First-principles data

Formula, System, Functional, Remark, Result
"Si(100)-(2×1):H,OH with one of each on every dimer and all OH along the same edge of the row", "reacted hexafluoroacetylacetone (enol) (inserted into a surface Si-Si bond), coverage 0.85 per nm²", r2SCAN on r2SCAN+rVV10 geometries, other products may be lower, vacuum-level shift upon adsorption (vs. the adsorbate-free surface) 0.73 eV
"one palladium atom on an unsupported 1T-PtSe2 monolayer with two selenium vacancies, one on each side, at the closest possible distance", -, rev-vdW-DF2 on r2SCAN+rVV10 geometries, not checked against measurements; leaving the opening costs more, through-plane migration barrier across the sheet from the landing site 1.84 eV
bare Mo(110), "surface Mo atom (bonded to H and 10 Mo; level with the adsorbate-free surface's top heavy atom; one of 2 alike) beside the adsorbed product of the step NH3 → NH2* + H* (NH3 dissociates at a bond to H), coverage 0.89 per nm²", r2SCAN on r2SCAN+rVV10 geometries, the product may have lower forms, "ground-state Bader charge of Mo 0.10 e; final-state partial charge on Mo from Bader analysis, including the charge of the core hole -0.35 e; CLS_max − CLS_min for Mo 3d5/2 over like atoms (initial state) 0.06 eV"
low-density a-InGaZnO4 model with ρ = 5.24 g·cm⁻³, "O atom (bonded to 3 In; to 4 In without the defect; 3.53 Å from the defect) at interstitial H (charge -1; as a hydroxyl; nearest metals Zn at 2.4 Å, Zn at 2.4 Å, Ga at 2.6 Å, In at 2.9 Å and In at 3.5 Å)", r²SCAN, "not checked against measurements; a learned potential made the glass; it may ionize in a larger cell; metals trap two of the electrons, and in HSE06 such forms are almost never as stable as charge +1; without the cell's charged background, about 0.2 eV higher per unit of positive charge; with the core hole its sign may differ", "initial-state O 1s core-level binding energy shift relative to the O average in the defect-free film -0.25 eV; initial-state contribution to the O 1s binding energy shift, referenced to the same atom with no defect present -0.58 eV"
gaseous Al(SiMe3)Cl2, name: dichloro(trimethylsilyl)aluminium, binary-encounter-Bethe (BEB) theory on Hartree-Fock orbitals with an ωB97M-V threshold, not checked against measurements, total electron ionization (EI) cross-section maximum 20.6 Å²; incident electron energy at maximum ionization cross section 68 eV
clean TiN(100) surface, "reaction MoO2Cl2 → MoO2Cl* + Cl* at a full inhibitor layer of 1-hexyne (bound by BuCCH → C6H9* + ½ H2; 5.6 per nm²), 1.78 nm² cell, gas at 10 Pa", transition-state theory on rev-vdW-DF2//r2SCAN+rVV10, "not checked against measurements; from a constrained structure, not a true saddle; the top may be a constrained point on the way into the layer; with estimated vibrations", "Arrhenius activation energy of the reaction from the adsorbed state at 400 °C 0.80 eV; log k (base 10, k in s⁻¹) for the surface reaction from the adsorbed state at 400 °C 6.2; log10(k_rev/s⁻¹) at 400 °C -5.6; log10 of the reaction probability per surface collision at 400 °C -8.0"
gas-phase dissociation Sn(nBu)Cl2⁺ → Sn(nBu)Cl⁺ + Cl, -, ωB97M-V//ωB97X-D3(BJ), not checked against measurements, dissociation energy (T = 0 K) 3.23 eV
gas-phase reaction Ru(C2H5)Cp(CO)2 + Si(OH)(OSiH3)3 → RuCp(OH)(CO)2 + Si(OSiH3)3(CH2CH3), second reactant: a molecular model of a lone silanol; surface modeled: silica, ωB97M-V//ωB97X-D3(BJ), not checked against measurements, ΔH of reaction at 298 K 130.2 kJ/mol; Gibbs free energy change for the reaction at 100 °C and 1 bar 130.0 kJ/mol; Gibbs free energy change for the reaction at 200 °C and 1 bar 129.8 kJ/mol; Gibbs free energy change for the reaction at 300 °C and 1 bar 129.6 kJ/mol; Gibbs free energy change for the reaction at 400 °C and 1 bar 129.3 kJ/mol
gas-phase dissociative electron attachment e⁻ + SbH2(NHMe) → SbH(NHMe)⁻ + H, -, B2GP-PLYP-D3(BJ)//ωB97X-D3(BJ), not checked against measurements, 0 K thermochemical threshold energy 1.58 eV
sublimation Ga2(mmp)2(Me)4(s) → Ga2(mmp)2(Me)4(g), "molecular crystal, space group P21/c, 2 formula units per primitive cell, hypothetical packing copied from the In analogue", rev-vdW-DF2, "this method missed its lab check on differences between like compounds; probably too high, as the crystal has no thermal expansion or disorder", entropy of sublimation at 298 K and 1 bar 244 J/(mol K)
β-Si3N4, "vanadium incorporated on the silicon sublattice, charge +1, atom: Si with 4 N at 1.72 to 1.77 Å, 3.1 Å from the defect", PBEsol ΔSCF on r2SCAN geometries, such values missed their lab check; the frozen core may make Si's shifts 10 to 20% too large, ΔEB(Si 2p) relative to the perfect crystal 0.54 eV
(10-10)-oriented GaN with an otherwise clean surface and +3.0% in-plane biaxial strain, "reaction H* + H* → H2(g) (recombinative desorption) at two bonded surface atoms (Ga-H and N-H), 1.40 nm² cell", RPBE//r2SCAN+rVV10, not checked against measurements, "reaction energy to the separated products 1.53 eV; reaction energy, final state = products on the surface before desorption 1.57 eV; energy required to desorb the gaseous product -0.04 eV"
a-SiO_x with x = 1.75 (simulation cell: Si40O70), "reaction Si-Si + HF → Si-F + H-Si of one molecule with one Si-Si bond, at one 2.38 Å bond picked as typical, with the attacked Si bonded to 3 O and 1 Si, and the leaving Si to 3 O and 1 Si at angles of 109°, 110° and 117° to the bond, with the molecule beside it, before it reacts", r2SCAN+rVV10, the glass is a bond-switching model, "interatomic distance between the attacked and leaving silicon atoms 2.38 angstrom; Si(attacked)–F(molecule) distance 3.56 angstrom; F–H distance (F from the molecule, H the transferred atom) 0.95 angstrom; internuclear distance r from the migrating H to the leaving-group Si 2.84 angstrom"
gas-phase ligand exchange Rh(C2H4)2Cp + Al(CH3)3 → Rh(C2H4)2(CH3) + Al(CH3)2Cp, -, PW6B95-D3(BJ)//ωB97X-D3(BJ), not checked against measurements, singlet TS enthalpy at 298 K with respect to the isolated reactants (step 2 of 2) 68.7 kJ/mol
"In-Ga-Zn oxide (amorphous, 1:3:2 metal atomic ratio)", "O atom (bonded to 1 In, 1 Ga and 1 Zn; 2.58 Å from the defect) at an O vacancy holding two H (charge 0; as two H on metals; the missing O was bonded to 1 Ga and 3 Zn; nearest metals Ga at 1.8 Å, Zn at 2.0 Å, Zn at 2.2 Å, Zn at 2.2 Å and Ga at 3.0 Å)", r²SCAN, such values missed their lab check; a learned potential made the glass, ¹⁷O quadrupole coupling C_Q (eQV_zz/h) -1.48 MHz; electric-field-gradient (EFG) asymmetry η 0.60
gaseous Rh(OMe)2, name: dimethoxorhodium, B2GP-PLYP-D3(BJ)//ωB97X-D3(BJ), -, Eel(quartet) − Eel(doublet) 0.11 eV